First-principles data

Compound  Space group  Functional  Lattice parameter along the a axis [angstrom]  Unit-cell parameter c [angstrom]  Density ρ [g/cm3]  avg. NN distance rNN [angstrom]  min. Sb–1NN distance [angstrom]  Longest Sb bond length in the first coordination shell [angstrom]
LiSbO2  P3m1  PBE+D3(BJ)  3.833  4.653  4.507  2.098  1.974  1.974